Calculated properties

HSE06 gives F on O's site next to Si on Hf's site in HfSiO4 in I41/amd (in its lowest form at each charge) (remark: not checked against measurements) a charge-state transition level (+/0) referenced to the VBM of 4.60 eV, a pressure derivative of the (+1/0) level position above the valence-band maximum of 54 meV/GPa and a pressure derivative of the (+1/0) level depth below the conduction-band minimum of -29 meV/GPa.

HSE06 gives Ge_Hf in ordered Hf0.5Zr0.5O2 in Pc, monoclinic (M_tot = 1 μ_B at q = -1, M_tot = 0 μ_B at q = -2) (remark: one charge is never the lowest (negative U)) a charge-state transition level (-/2-) referenced to the VBM of 3.60 eV and a charge-state transition level (-/2-) under the CBM of 2.02 eV.

r²SCAN gives the Be_Si–B_Si pair in 4H-SiC in P63mc, hexagonal (ground-state structure at each charge state q) (remark: not checked against measurements) a charge-state transition level (0/-) referenced to the VBM of 0.21 eV, a pressure derivative of the (0/-1) level position above the valence-band maximum of 1 meV/GPa and a pressure derivative of the (0/-1) level depth below the conduction-band minimum of 1 meV/GPa.

HSE06 gives Au_Ca in fluorite CaF2 (remark: spin-orbit coupling matters here, and is left out; less sure for a partly filled d or f shell; the carriers may be the host's own; a charge may not be stable; the host's gap may be too narrow) a charge-state transition level (2+/+) referenced to the VBM of 0.87 eV and a charge-state transition level (2+/+) under the CBM of 8.58 eV.

HSE06 predicts that N_i in rhombohedral perovskite AlLaO3 (remark: a lower state may be missing; the guest may have taken a host atom's site; r2SCAN misplaces the host's 4f levels; the host's gap may be too narrow; this method missed its lab check) has a charge-state transition level (-/3-) referenced to the VBM of 4.38 eV and a charge-state transition level (-/3-) under the CBM of 1.10 eV.

r²SCAN predicts that Cu_Ge in rutile GeO2 in P42/mnm, tetragonal (M_tot = 2 μ_B at q = -1, M_tot = 1 μ_B at q = -2) (remark: this method missed its lab check) has a charge-state transition level (-/2-) referenced to the VBM of 2.13 eV and a charge-state transition level (-/2-) under the CBM of 0.37 eV.

r²SCAN predicts that the Cu_i–Ba_Hf pair in m-HfO2 (ground-state structure at each charge state q) (remark: not checked against measurements) has a charge-state transition level (0/-) referenced to the VBM of 2.09 eV, a pressure derivative of the (0/-1) level position above the valence-band maximum of -24 meV/GPa and a pressure derivative of the (0/-1) level depth below the conduction-band minimum of 30 meV/GPa.

DD-r2SCAN predicts that the N_i–Sn_Ga pair in GaN (ground-state structure at each charge state q) (remark: the pair may not be bound; not checked against measurements) has a charge-state transition level (2+/+) referenced to the VBM of 1.56 eV, a pressure derivative of the (+2/+1) level position above the valence-band maximum of -8 meV/GPa and a pressure derivative of the (+2/+1) level depth below the conduction-band minimum of 46 meV/GPa.

r2SCAN with HSE06 band edges gives Au_i in Al2MgO4 spinel (remark: a lower state may be missing; spin-orbit coupling matters here, and is left out; less sure for a partly filled d or f shell; an unsure finite-size correction; the carriers may be the host's own; a charge may not be stable; the host's gap may be too narrow) a charge-state transition level (4+/3+) referenced to the VBM of 0.77 eV and a charge-state transition level (4+/3+) under the CBM of 6.41 eV.

HSE06 on r2SCAN geometries gives Ni interstitial in a-GeS2 (averaged over the lowest-energy site in each cell) (remark: not checked against measurements; a learned potential made the glass; the guest binds to a flaw of the glass in some cells) a charge-state transition level (2+/+) referenced to the VBM of 0.14 eV, a charge-state transition level (+/0) referenced to the VBM of 0.54 eV and a charge-state transition level (0/-) referenced to the VBM of 1.49 eV.

r2SCAN+rVV10 with HSE06 band edges gives Mo_i in cristobalite-like GeSe2 in I-42d, tetragonal (remark: a lower state may be missing; less sure for a partly filled d or f shell) a charge-state transition level (2+/+) referenced to the VBM of 1.02 eV, a charge-state transition level (2+/+) under the CBM of 1.35 eV, a charge-state transition level (+/0) referenced to the VBM of 1.34 eV, a charge-state transition level (+/0) under the CBM of 1.04 eV, a charge-state transition level (0/2-) referenced to the VBM of 1.73 eV and a charge-state transition level (0/2-) under the CBM of 0.65 eV.

r²SCAN gives the V_Ga–Hf_In pair in monoclinic ZnGaInO4 in P2/m, monoclinic (cation-ordered model, 6-fold O-coordinated In site, mean neighbour distance 2.19 Å, spin moment 2 μB at charge 0 and 1 μB at charge -1) (remark: one charge is never the lowest (negative U); this method missed its lab check) a charge-state transition level (0/-) referenced to the VBM of 0.35 eV and a charge-state transition level (0/-) under the CBM of 1.45 eV.

HSE06 gives interstitial Mo in α-Al2O3 in R-3c (net spin 2 μB at charge +2 and 1 μB at charge +1) a charge-state transition level (2+/+) referenced to the VBM of 5.09 eV and a charge-state transition level (2+/+) under the CBM of 3.02 eV.

HISS predicts that Mn on Al's site in wurtzite AlN in P63mc (net spin 2 μB at charge +2 and 3 μB at charge +1) (remark: this method missed its lab check) has a charge-state transition level (2+/+) referenced to the VBM of 0.82 eV and a charge-state transition level (2+/+) under the CBM of 5.80 eV.

r²SCAN gives Pd_Ga in GaAs (M_tot = 3 μ_B at q = 0, M_tot = 2 μ_B at q = -1) (remark: the spin is unsure; this method missed its lab check) a charge-state transition level (0/-) referenced to the VBM of 0.42 eV and a charge-state transition level (0/-) under the CBM of 0.53 eV.

DD-r2SCAN gives Co on In's site in bixbyite In2O3 in Ia-3 (on the In site with 6 O neighbours at a mean 2.18 Å, net spin 3 μB at charge +1 and 4 μB at charge 0, in a metastable form at charge +1) a charge-state transition level (+/0) referenced to the VBM of 0.75 eV and a charge-state transition level (+/0) under the CBM of 2.77 eV.

r²SCAN predicts that the N_i–S_Si pair in Si (ground-state structure at each charge state q) has a charge-state transition level (+/0) referenced to the VBM of 0.76 eV, a pressure derivative of the (+1/0) level position above the valence-band maximum of -7 meV/GPa and a pressure derivative of the (+1/0) level depth below the conduction-band minimum of -11 meV/GPa.

r2SCAN+rVV10 with HSE06 band edges + a polaron self-interaction correction gives Bi_Zn in tetragonal ordered Mg0.5Zn0.5Se in P-4m2, tetragonal (atomically ordered alloy) (remark: spin-orbit coupling matters here, and is left out; the host's gap may be too narrow) a charge-state transition level (+/0) referenced to the VBM of 1.96 eV and a charge-state transition level (+/0) under the CBM of 0.98 eV.

r²SCAN gives the Sr_La–Hf_La pair in hexagonal La2O3 (ground-state structure at each charge state q) (remark: not checked against measurements) a charge-state transition level (-/2-) referenced to the VBM of 4.21 eV.

DD-r2SCAN predicts that Rh_In in InP (M_tot = 2 μ_B at q = 0, M_tot = 3 μ_B at q = -1) (remark: the spin is unsure) has a charge-state transition level (0/-) referenced to the VBM of 0.83 eV and a charge-state transition level (0/-) under the CBM of 0.65 eV. Experiment gives InP (F-43m) a defect level above the valence band of 0.73 eV (for Rh, single acceptor, substitutional on cation site, hole trap, approximate, deep level transient spectroscopy).

r2SCAN+rVV10 with HSE06 band edges + a hydrogenic model with r2SCAN's band mass gives Zn_Ga in tetragonal ordered Ga0.5Al0.5Sb in P-4m2, tetragonal (atomically ordered alloy) (remark: spin-orbit coupling matters here, and is left out; this method missed its lab check) a charge-state transition level (0/-) referenced to the VBM of 0.02 eV and a charge-state transition level (0/-) under the CBM of 1.07 eV.

DD-RSH-CAM gives Br_O in YAG (Al5Y3O12) in Ia-3d, cubic (remark: a lower state may be missing; a charge may not be stable; the carriers may be the host's own; the host's gap may be too wide; this method missed its lab check) a charge-state transition level (0/-) referenced to the VBM of 7.32 eV and a charge-state transition level (0/-) under the CBM of 0.76 eV.

r2SCAN+rVV10 with HSE06 band edges predicts that Pd on Bi's site in rhombohedral Bi2Se3 in R-3m (remark: spin-orbit coupling matters here, and is left out; less sure for a partly filled d or f shell; a charge may not be stable; this method missed its lab check) has a charge-state transition level (+/0) referenced to the VBM of 0.31 eV, a charge-state transition level (+/0) under the CBM of 0.50 eV, a charge-state transition level (0/-) referenced to the VBM of 0.51 eV and a charge-state transition level (0/-) under the CBM of 0.30 eV.

r2SCAN with HSE06 band edges predicts that As_O in zeta-Nb2O5 (8f site, 2-fold Nb coordination, ⟨d⟩ = 1.94 Å) (remark: a lower state may be missing; an unsure finite-size correction; the host's gap is unsure; this method missed its lab check) has a charge-state transition level (7+/5+) referenced to the VBM of 2.12 eV and a charge-state transition level (7+/5+) under the CBM of 1.94 eV.

r2SCAN+rVV10 + spin-orbit coupling predicts that a vacancy of Sn beside an adatom of H in free-standing monolayer 1T-SnS2 (remark: such values missed their lab check) has a charge-state transition level (-/2-) referenced to the VBM of 2.65 eV, a charge-state transition level (-/2-) under the CBM of -0.69 eV and a vacuum-aligned ε(-1/-2) of -4.46 eV.

r2SCAN+rVV10 with HSE06 band edges predicts that H_S in triclinic ordered GeSe0.75S0.25 in P-1, triclinic (atomically ordered alloy) (remark: this method missed its lab check) has a charge-state transition level (+/-) referenced to the VBM of 0.74 eV and a charge-state transition level (+/-) under the CBM of 0.71 eV.

HSE06 gives Nb on Te's site in free-standing monolayer 2H-MoTe2 (remark: the defect holds the carrier little better than the perfect sheet does; such values missed their lab check) a charge-state transition level (-/2-) referenced to the VBM of 1.89 eV, a charge-state transition level (-/2-) under the CBM of -0.32 eV and a vacuum-aligned ε(-1/-2) of -3.32 eV.

DD-r2SCAN gives the Zn_Sn–Nb_Sn pair in rutile SnO2 (ground-state structure at each charge state q) (remark: not checked against measurements) a charge-state transition level (+/0) referenced to the VBM of 1.09 eV, a pressure derivative of the (+1/0) level position above the valence-band maximum of -5 meV/GPa and a pressure derivative of the (+1/0) level depth below the conduction-band minimum of 59 meV/GPa.

r2SCAN with HSE06 band edges gives Mn_i in tetragonal ZrSiO4 in I41/amd, tetragonal (remark: a lower state may be missing; less sure for a partly filled d or f shell; the host's gap may be too narrow) a charge-state transition level (2+/+) referenced to the VBM of 3.96 eV, a charge-state transition level (2+/+) under the CBM of 2.49 eV, a charge-state transition level (+/0) referenced to the VBM of 5.14 eV and a charge-state transition level (+/0) under the CBM of 1.31 eV.

HSE06 gives the H_i–V_Si pair in β-Si3N4 in P63/m, hexagonal (spin state with total moment 0 μB for defect charge -1 and 1 μB for defect charge -2, metastable form of the defect at charge -1) (remark: a lower electronic state was found; one charge is never the lowest (negative U)) a charge-state transition level (-/2-) referenced to the VBM of 0.65 eV and a charge-state transition level (-/2-) under the CBM of 5.12 eV.

r2SCAN+rVV10 on r2SCAN geometries predicts that Rh interstitial in a-Ga2O3 (averaged over the lowest-energy site in each cell) (remark: not checked against measurements; a learned potential made the glass) has a charge-state transition level (3+/2+) referenced to the VBM of 0.89 eV and a charge-state transition level (2+/+) referenced to the VBM of 1.58 eV.

HSE06 predicts that Co_Mg in MgO (M_tot = 1 μ_B at q = +2, M_tot = 0 μ_B at q = +1) (remark: the spin is unsure) has a charge-state transition level (2+/+) referenced to the VBM of 0.44 eV and a charge-state transition level (2+/+) under the CBM of 6.10 eV.